{"compound": "Sc3Au2Ga4", "space_group": "C2/m", "system": "Si_Ga center (next to 1 Au and 2 Ga), site fraction 1/16", "method": "DFT-r2SCAN", "a-axis length [Å]": 10.03, "lattice parameter b [Å]": 4.397, "c [Å]": 8.136, "average bond length at the dopant site (3 nearest neighbors) [Å]": 2.513, "relative change in volume per atom [%]": -0.248}
{"compound": "Mn2Ga2Se5", "system": "isolated sheet", "method": "DFT-r2SCAN", "remark": "not the ground state", "a-axis length [Å]": 3.884, "thickness between the outermost atoms [Å]": 12.78}